First-principles data

[DFT-r2SCAN] interstitial Tl in organosilicate glass (SiCOH) with a CH3/Si ratio of 2/3, q = 0, average of the lowest-energy sites of the cells (remark: the glass is a bond-switching model): Bader charge of Tl = 0.13 e, net spin moment = 1 μB
[DFT-r2SCAN] indium nitride (InN) (P6_3mc), Tl substituting for In at the I2 intrinsic stacking fault on (0001), charge state 0: Bader charge of Tl (on the site nearest the fault plane) = 1.11 e, distance from Tl to its nearest atom (on the site nearest the fault plane) = 2.247 Å, Bader charge of Tl (far from the fault) = 1.13 e, distance from Tl to its nearest atom (far from the fault) = 2.244 Å, relaxation volume (far from the fault) = 3.7 Å³
[r2SCAN (VASP)] Ge (Fd-3m), substitutional Tl on the Ge site at the (111) extrinsic stacking fault, charge state -1: Bader charge of Tl (on the site nearest the fault plane) = 0.0 e, shortest Tl-Ge distance (on the site nearest the fault plane) = 2.581 Å, displacement of Tl off its site (on the site nearest the fault plane) = 0.00 Å, Bader charge of Tl (far from the fault) = 0.0 e, shortest Tl-Ge distance (far from the fault) = 2.583 Å, displacement of Tl off its site (far from the fault) = 0.00 Å
[DFT-r2SCAN] Tl atom dissolved interstitially in amorphous SiO2, q = +3, average of the lowest-energy sites of the cells (remark: a learned potential made the glass): Bader charge of Tl = 1.73 e, net spin moment = 0 μB
[r2SCAN (VASP)] gallium arsenide (GaAs) (F-43m), substitutional Tl on the Ga sublattice at an anti-phase boundary on (110), with an in-plane translation away from the ideal structure, q = 0: Bader charge of Tl (on the site nearest the fault plane) = 0.2 e, shortest Tl-Ga distance (on the site nearest the fault plane) = 2.542 Å, displacement of Tl off its site (on the site nearest the fault plane) = 0.16 Å, Bader charge of Tl (far from the fault) = 0.4 e, shortest Tl-As distance (far from the fault) = 2.633 Å, displacement of Tl off its site (far from the fault) = 0.00 Å
[DFT-r2SCAN] Tl atom dissolved interstitially in amorphous Si3N4, q = +1, average of the lowest-energy sites of the cells (remark: a learned potential made the glass; the guest binds to a flaw of the glass in some cells): Bader charge of Tl = 0.64 e, net spin moment = 0 μB
[DFT-r2SCAN] aluminum nitride (AlN) (P6_3mc), Tl substituting for Al at an IDB*-type inversion domain boundary on (10-10), charge state 0: Bader charge of Tl (on the site nearest the fault plane) = 1.14 e, distance from Tl to its nearest atom (on the site nearest the fault plane) = 2.127 Å, Bader charge of Tl (far from the fault) = 1.14 e, distance from Tl to its nearest atom (far from the fault) = 2.155 Å, relaxation volume (far from the fault) = 11.4 Å³
[DFT-r2SCAN] Tl interstitial in hydrogenated amorphous silicon carbonitride (a-SiCN:H, 39 at.% H), q = +1, average of the lowest-energy sites of the cells (remark: the glass is a bond-switching model): Bader charge of Tl = 0.71 e, net spin moment = 0 μB
[r2SCAN (VASP)] C (Fd-3m), substitutional Tl on the C site at the (111) intrinsic stacking fault, charge state -1: Bader charge of Tl (on the site nearest the fault plane) = 0.9 e, shortest Tl-C distance (on the site nearest the fault plane) = 1.919 Å, displacement of Tl off its site (on the site nearest the fault plane) = 0.05 Å, Bader charge of Tl (far from the fault) = 0.9 e, shortest Tl-C distance (far from the fault) = 1.927 Å, displacement of Tl off its site (far from the fault) = 0.01 Å
[DFT-r2SCAN] Tl interstitial in hydrogenated amorphous silicon nitride (a-SiN:H, 20 at.% H), q = +1, average of the lowest-energy sites of the cells (remark: the glass is a bond-switching model; the guest binds to a flaw of the glass in some cells): Bader charge of Tl = 0.71 e, net spin moment = 0 μB
[DFT-r2SCAN] aluminum arsenide (AlAs) (F-43m), substitutional Tl on the Al site at the (111) intrinsic stacking fault, charge state 0: Bader charge of Tl (on the site nearest the fault plane) = 0.44 e, distance from Tl to its nearest atom (on the site nearest the fault plane) = 2.65 Å, Bader charge of Tl (far from the fault) = 0.43 e, distance from Tl to its nearest atom (far from the fault) = 2.649 Å, relaxation volume (far from the fault) = 12.4 Å³
[DFT-r2SCAN] an extra Tl atom in organosilicate glass (SiCOH) with CH2 as a quarter of its bridges, charge +3, mean over cells' lowest sites (remark: the glass is a bond-switching model): Bader charge of Tl = 0.90 e, net spin moment = 0 μB